Computed values

Q: What does r2SCAN meta-GGA give for ScRuPtSn [I-4m2, no. 119]?
A: The C11 is 267 GPa, the C12 is 132 GPa, the C13 is 132 GPa, the C33 is 265 GPa, the C44 is 88.2 GPa and the C66 is 126 GPa.

Q: What does r2SCAN meta-GGA give for La6RhGe2S14 [P1, no. 1]?
A: The C24 is 0.4 GPa, the C25 is -1.4 GPa, the C26 is -0.5 GPa, the C34 is -1.0 GPa, the C35 is 0.0 GPa and the C36 is 0.4 GPa.

Task: estimate the r2SCAN meta-GGA result for Sr3La(CN2)2F5 [Cm, no. 8].
Answer: C11 131 GPa, C12 52.9 GPa, C13 49.7 GPa, C22 140 GPa, C23 74.6 GPa and C33 124 GPa

Task: estimate the r2SCAN meta-GGA result for Pb4ScSb3O13 [R3m, no. 160].
Answer: C11 253 GPa, C12 93.6 GPa, C13 81.6 GPa, C33 245 GPa, C44 71.5 GPa and C14 12.2 GPa

Task: estimate the r²SCAN+U result for LaY3Ti4O12 [Pm, no. 6].
Answer: C46 0.1 GPa

Q: What does r²SCAN+rVV10 give for C4H6CuN6Na2O4 [P2/c, no. 13]?
A: The C44 is 11.9 GPa, the C55 is 13.6 GPa, the C66 is 9.5 GPa, the C15 is -4.3 GPa, the C25 is 3.3 GPa and the C35 is -4.7 GPa.

Q: What does r²SCAN+U give for Co3CrO8 [Cc, no. 9]?
A: The C44 is 66.8 GPa, the C55 is 63.6 GPa, the C66 is 91.6 GPa, the C15 is 1.2 GPa, the C25 is 1.4 GPa and the C35 is 3.1 GPa.

Q: What does r2SCAN meta-GGA give for TmMn6Ge6 [P6/mmm, no. 191]?
A: The C11 is 272 GPa, the C12 is 65.6 GPa, the C13 is 58.2 GPa, the C33 is 322 GPa and the C44 is 85.1 GPa.